Calculated properties

Formula	Space group	Case	Method	Remark	Result
corundum Al<sub>2</sub>O<sub>3</sub>	-	interstitial hydrogen (H<sub>i</sub>) diffusion, q=-1	HSE06	-	migration barrier in all three dimensions 1.40 eV
ZnSnF<sub>6</sub>	R-3, no. 148	tin-site aluminum (Al<sub>Sn</sub>)	r2SCAN with HSE06 band edges	further charges may be stable	N<sub>unpaired</sub> (q = 0) 1; N<sub>unpaired</sub> (q = -1) 0.00
GaN	-	interstitial zinc (Zn<sub>i</sub>) diffusion, q=+2	CCSD(T) embedded in RPA+	this method missed its lab check	diffusion barrier in the (0 0 1) plane 1.21 eV
wurtzite ZnTe	P6<sub>3</sub>mc, no. 186	tellurium-site iodine (I<sub>Te</sub>)	r2SCAN+rVV10 with HSE06 band edges	-	free-to-bound emission linewidth at 300 K (hole capture in charge state -1) 0.34 eV